{"compound": "Sc₂As₂STe₅", "space_group": "R3m, rhombohedral", "method": "r2SCAN+rVV10", "heat of formation [eV per atom]": -0.8}
{"compound": "NbCoIrSi2", "space_group": "I-4m2", "method": "r2SCAN", "lowest optical-branch frequency at the BZ center (negative for an imaginary mode) [cm-1]": 96.03}
{"compound": "TiPt₅", "space_group": "Cmmm, orthorhombic", "method": "SevenNet-l3i5 (machine-learned potential)", "atomic volume [A^3/atom]": 16}
{"compound": "HfTa₃Ti₆Ir₂", "space_group": "R3m, rhombohedral", "method": "PBEsol", "longitudinal sound velocity v_l (polycrystalline) [km s⁻¹]": 4.887, "polycrystalline transverse sound velocity [km s⁻¹]": 2.524, "Debye temperature derived from elastic moduli [K]": 330.2}
{"compound": "V₃Pd₂", "space_group": "I4/mmm, tetragonal", "method": "r2SCAN", "length of lattice vector a [Å]": 2.970, "c [Å]": 15.76, "ρ [g/cm^3]": 8.740, "mean nearest-neighbor separation [Å]": 2.565}
{"compound": "PtRh5", "space_group": "P-62m", "method": "LDA+SOC", "mean density of states in a window of roughly ±0.2 eV centred on E_F [states/eV per atom]": 1.781}
{"compound": "Rh₂Co₃Ni", "space_group": "C2/m, monoclinic", "method": "AM05", "mean density of states in a window of roughly ±0.2 eV centred on E_F [states/eV per atom]": 1.379, "near-E_F spin polarization [%]": -26.23, "maximum atom-resolved spin moment [μ_B]": 1.822}
{"compound": "epsilon1-Cu₃Ge", "system": "+3% biaxial strain in the (010) plane, other dimensions held", "method": "r2SCAN", "theoretical band gap [eV]": 0.0}
{"compound": "KAg3ZrSe4", "space_group": "P-43m", "system": "-0.8% uniaxial strain along [110]", "method": "r2SCAN", "remark": "without LO-TO splitting", "highest Γ-point phonon frequency [cm-1]": 283}
{"compound": "Pd3PtPb4", "space_group": "Pm", "system": "on the lattice of Pd3PtSn4", "method": "PET-MAD-S 1.6 (machine-learned potential)", "lowest optical-branch frequency at the BZ center (negative for an imaginary mode) [cm-1]": 58.73}
{"compound": "Ir₄Cu₃", "space_group": "R3, rhombohedral", "system": "at 20 GPa", "method": "HSE12", "lowest optical-branch frequency at the BZ center (negative for an imaginary mode) [cm-1]": 118.2}
{"compound": "NiAs-type SnCu", "space_group": "P6₃/mmc, hexagonal", "system": "+1.5% shear strain between [0001] and [11-20]", "method": "PBEsol", "mean density of states in a window of roughly ±0.2 eV centred on E_F [states/eV per atom]": 0.329, "average v_F [10⁵ m/s]": 11.51, "energy relative to the unstrained structure [meV/atom]": 0.672, "shear component of the stress tensor [GPa]": 0.810}